Calculations on Os2Al3 [I4/mmm] (Al-rich by 0.2 at.%) with r²SCAN + dilute-defect thermodynamics (remark: this method missed its lab check on diffusion in compounds; a lower path may exist; uses lower magnetic states in which it wasn't relaxed) yield an effective activation energy at 300 °C of diffusion by the Os vacancy, formation plus migration (in the basal plane) of 3.59 eV, an effective activation energy at 300 °C of diffusion by the divacancy, formation plus migration (in the basal plane) of 4.85 eV and an effective activation energy at 300 °C of diffusion by the Os interstitial, formation plus migration (in the basal plane) of 8.17 eV.